Computed values

Crystal; Symmetry; Method; Remark; Formation energy [eV/atom]
YSc2InN4; P4mm; DFT (PBEsol); -; -1.43
Zr2CdZn6; P6/mmm; SG4; -; -0.19
SrMg2CuGa; I4mm; MS2; -; -0.17
CsGeSb; P3m1; RPA@r²SCAN; -; -0.30
β-magnesium silver antimonide; P4/nmm; DFT (PBEsol); -; -0.23
Ag3Mg2BiO6; C2/m; DFT-LDA; -; -1.33
SnSiGe2; Pmm2; DFT (r2SCAN); -; 0.09
ScSeF; C2/m; rSCAN; doubtful: it includes the strain energy of another functional's geometry; -2.88
Y2SnN; R-3m; DFT-LDA; -; -1.44
Cs4ZnSb2; R-3m; PBEsol+SOC; -; -0.45
KNbS3; Amm2; PET-OMAD-S (machine-learned potential); -; -1.02
Ti2VMo2; R-3m; SCAN+rVV10; -; -0.09
K3HF2; P-3m1; PET-MAD-S 1.6 (machine-learned potential); -; -2.08
InSn; P4/mmm; PET-OMat-S (machine-learned potential); -; 0.01
W6PtAg; Pm-3; PET-OMAD-S (machine-learned potential); -; 0.27
ZrNi2As2; I4/mmm; MACE-MPA-0 (machine-learned potential); doubtful: it relaxed to a cell whose proportions differ from the given one's by over 8%; -0.49
ordered Mg0.25Zn0.75S0.5Te0.5; Amm2; PBEsol+D3(BJ); -; -0.66
Ti3MoC2N2; P4mm; SCAN; -; -1.24
SrGe2S3; P-3m1; SCAN; -; -0.90
Zr2AuGa; P4/mmm; PET-OMat-S (machine-learned potential); -; -0.55
Nb4AlC2P; P-6m2; PET-MAD-S 1.6 (machine-learned potential); -; -0.77
ordered PbSe0.8Te0.2; C2/m; LAK; doubtful: it includes the strain energy of another functional's geometry; -0.64
HfCuGaAl; Pmmm; DFT (r2SCAN); -; -0.40
CuIn5S4Se4; P-42m; PET-OMat-S (machine-learned potential); -; -0.51